B2GP-PLYP-D3(BJ)//ωB97X-D3(BJ) predicts that the gas-phase dissociative electron attachment e⁻ + W(NtBu) → W + NtBu⁻ (remark: not checked against measurements; spin-contaminated; a ground state's spin is unsure) has a thermochemical threshold E_th(0 K) of 5.58 eV.

optB86b-vdW on r2SCAN geometries predicts that aluminum diffusion by exchange with a vacancy in cubic Mo (space group #229) (on the Mo sublattice, in a pair with one Mo vacancy) (remark: not checked against measurements) has an activation energy for migration in three dimensions of 1.30 eV, a highest saddle-point energy for solute jumps, relative to the most stable solute–vacancy pair of 0.63 eV and a solute–vacancy binding energy (positive = attractive) of 0.04 eV.

PBE0-D3(BJ) on r2SCAN+rVV10 geometries gives the reaction Si-O + NH3 → Si-NH2 + H-O of one molecule with one Si-O bond in MgSiO3 glass (for cleavage of one typical 1.61 Å bond between the Si under attack (bound to 4 O) and the departing O (bound to 1 Si and 3 Mg, at 82°, 99° and 113° to that bond)) (remark: barely checked against measurements; a learned potential made the glass; other bonds change too; probably about 0.2 eV too low, to judge by coupled cluster on molecules; the search is unsure in glasses with a metal; includes the molecule's move from another atom, where it may react more easily; the attacked bond doesn't fully break) an activation energy relative to the molecule's lowest-energy state next to the bond of 1.64 eV.

harmonic transition-state theory on optB88-vdW//rev-vdW-DF2 gives the reaction Zn(hfac)* → Zn* + hfac* on Rh(111) (hfac: hexafluoroacetylacetonate) (remark: the same calculation in rev-vdW-DF2 missed its lab check on barriers) a log10 of the forward rate constant in s⁻¹ at 200 °C of 10.8, a log10 of the forward rate constant in s⁻¹ at 300 °C of 11.2, a log10 of the forward rate constant in s⁻¹ at 400 °C of 11.4 and a log10 of the site-normalized backward rate constant in s⁻¹ at unit coverages, 300 °C of 11.4.

r2SCAN ΔSCF on r2SCAN+rVV10 geometries gives a Cl atom (bonded to Al and 2 Ru of the surface) of reacted MoOCl4 (split into Cl3MoO (on Al and Ru) and Cl (on Al and Ru)) on bare, unpassivated (110) RuAl (at a coverage of 1.00/nm²) (remark: not checked against measurements; other products may be lower) a Cl 2p3/2 binding energy shift relative to Cl bonded to Mo in gas-phase MoOCl4 (work function of the adsorbate-free surface added) of -2.35 eV, a Cl 2p3/2 initial-state shift vs. Mo-bound Cl in MoOCl4(g), adsorbate-free surface work function added of 0.06 eV and a final-state contribution to the Cl 2p3/2 core-level shift relative to Cl bonded to Mo in gas-phase MoOCl4, with the work function of the adsorbate-free surface added of -2.41 eV.

PBEsol on HSE06 geometries predicts that a Si dangling bond (backed by two Si and one O) with added Br (charge 0; 0.2 Å into the Si from the Si/SiO2 interface at the channel's upper face; nearest its centre are Br at 1.1 Å, Si at 1.1 Å and O at 2.4 Å) in a stack of HfO2/SiO2/Si(001) (remark: atoms' shifts narrowly missed their lab check; one small model of the interface) has an initial-state shift in the 1s binding energy of one oxygen atom caused by the defect centered 3.4 Å away of -0.01 eV, an initial-state shift in the 2p binding energy of one silicon atom caused by the defect centered 3.6 Å away of -0.02 eV, a defect-induced initial-state Si 2p binding-energy shift averaged over 2 atoms 3.8 Å from the defect center of 0.01 eV, an initial-state shift in the 1s binding energy of one oxygen atom caused by the defect centered 3.8 Å away of -0.03 eV, an initial-state shift in the 1s binding energy of one oxygen atom caused by the defect centered 3.9 Å away of -0.05 eV and a defect-induced Si 2p core-level binding energy shift (initial-state approximation, single atom at 4.0 Å from the defect centre, lower-valued of 2 groups there) of 0.04 eV.

r2SCAN+rVV10 gives a Pca2_1 ZrO2 (101) slab in vacuum (8 cation layers) (c as the polar axis, uptake of 4 H2O per surface plus transfer of 1 H⁺ from the positive to the negative surface, cell area 37 Å²) (remark: not checked against measurements) a layer-averaged bond length for cation layer 1 (layer 1 at the positive polar face) of 2.150 Å, a layer-averaged bond length for cation layer 2 (layer 1 at the positive polar face) of 2.139 Å, a layer-averaged bond length for cation layer 3 (layer 1 at the positive polar face) of 2.146 Å, a layer-averaged bond length for cation layer 4 (layer 1 at the positive polar face) of 2.146 Å, a layer-averaged bond length for cation layer 5 (layer 1 at the positive polar face) of 2.148 Å and a layer-averaged bond length for cation layer 6 (layer 1 at the positive polar face) of 2.147 Å.

rev-vdW-DF2 gives the reaction Mo(NH2)I3* → Mo(NH)I3* + H* on Mo/N-terminated β-Mo2N(001) (remark: this method puts whole depositions too far uphill; the program warned about an electronic state; close to its periodic image, so may depend on the cell's size) a reaction energy relative to isolated adsorbed species, without coadsorbate interactions of 0.20 eV.

r2SCAN with HSE06 band edges predicts that a ruthenium atom occupying a carbon lattice site in 3C-SiC (under the most favourable growth conditions for the dopant, Δμ_Ru = -0.84 eV and Δμ_C = -0.11 eV relative to the elemental phases) (remark: not converged with the cell's size; not checked against measurements) has a defect formation energy of the +2 charge state for E_F at the valence band edge of 4.29 eV, a defect formation energy of the +1 charge state for E_F at the valence band edge of 5.05 eV, a defect formation energy of the 0 charge state for E_F at the valence band edge of 5.80 eV, a defect formation energy of the -1 charge state for E_F at the valence band edge of 8.57 eV and a ΔH_f (E_F = E_VBM + E_g/2) of 5.80 eV.

DLPNO-CCSD(T)/CBS//B3LYP-D4 plus ωB97M-V/SMD solvation gives the SiF3(NH2) + H3PO4 reaction leading to NH3 + SiF3(OP(O)(OH)2) in an aqueous medium (1 M undissociated species in pure water, implicit solvent only) (remark: checked against only a few measurements) a free-energy change ΔG from reactants to products at 25 °C of -10.6 kJ/mol.

HISS predicts that chlorine incorporated in place of oxygen in an amorphous In-Ga-O network (In-to-Ga ratio of 1 to 2) (mean over sites, Fermi level at the conduction band minimum, against ½Cl2 and ½O2) (remark: a learned potential made the glass; not checked against measurements) has a formation energy in charge state +1 of 2.63 eV.

PBEsol at r2SCAN's lattice gives an oxygen atom occupying a nitrogen lattice site complexed with a carbon atom occupying a nitrogen lattice site in β-Si3N4 (space group #176) (charge 0, Cs symmetry, local vibrational mode: the only one, mainly a stretch of Si-C) a wave number within the harmonic approximation of 1172 1/cm.